Q: What does DFT (r2SCAN) give for ZnCdGa4O8 [C2/m]?
A: The calculated minimum direct band gap is 1.606 eV.